Calculated properties

formula & symmetry & method & enthalpy of formation [eV atom⁻¹] \\
\hline
cubic Fe$_3$Nb & Fm$\bar{3}$m & r2SCAN & 0.03 \\
monoclinic ZrScCa$_2$As$_4$ & P2/m & r2SCAN & -1.38 \\
orthorhombic Zn$_2$Au$_2$YLa$_2$Si$_4$ & Immm & r2SCAN & -0.69 \\
tetragonal AuPt$_2$Sc & I4/mmm & r2SCAN & -0.93 \\
monoclinic BiBa$_6$I$_5$ & C2/m & r2SCAN+rVV10 & -1.59 \\
monoclinic TcPoF$_6$ & C2/m & r2SCAN+rVV10 & -2.12 \\
orthorhombic IrRhCr$_2$ & Pmm2 & r2SCAN & -0.21 \\
tetragonal Pd$_{12}$V$_3$Ti & P4/mmm & r2SCAN & -0.37 \\
triclinic C$_{11}$H$_{12}$Cl$_3$NO$_3$ & P$\bar{1}$ & r2SCAN+rVV10 & -0.30 \\
tetragonal MnSrSb$_2$ & P4/nmm & r2SCAN+rVV10 & -0.76 \\
monoclinic CrCaKO$_4$ & P2$_1$/m & r2SCAN+U & -2.39 \\
monoclinic V$_2$NaSe$_3$S & Pm & r2SCAN & -1.07 \\
C16H22N2O20P4Zn3 & P-1 & r2SCAN+rVV10 & -0.92 \\
rhombohedral PuLi$_2$CsBr$_6$ & R3 & r2SCAN+rVV10 & -1.85 \\
tetragonal WFr$_3$F$_7$ & P4/mbm & r2SCAN+U & -2.92 \\
triclinic NaMo$_2$O$_{13}$P$_3$ & P$\bar{1}$ & r2SCAN+U & -2.31 \\